Simulation summary

dinickel boride (No. 140), +2.4% uniaxial strain along [001], other dimensions held by PET-OMAD-S (machine-learned potential) -> lowest optical phonon at the zone centre (negative if imaginary) 127.8 cm⁻¹
Ga2AgCo2 (No. 164) by HSE06 (remark: doubtful; without LO-TO splitting) -> highest zone-center phonon 255 cm-1
NaBrF2 (P63/mmc), -1.5% uniaxial strain along [0001] by PBEsol (remark: without LO-TO splitting) -> highest zone-center phonon 526 cm-1
In2CuAgS4 (No. 82) by M05-2X -> calculated band gap 3.8 eV
NbTiY2Ge2 (No. 115) by r2SCAN -> density of states within about 0.2 eV of the Fermi level 0.571 states/eV per atom, largest spin moment on one atom 0.189 μB
SnInAg (No. 186) by PBEsol -> resistivity times mean free path, ρλ (along c) 10.48 10⁻¹⁶ Ω m²
PdHf5 (No. 123) by PBEsol -> lowest optical phonon at the zone centre (negative if imaginary) 54.30 cm⁻¹
NbTlNa2O4 (No. 121), -3% biaxial strain in the (001) plane, other dimensions held by PBEsol -> calculated smallest direct gap 3.474 eV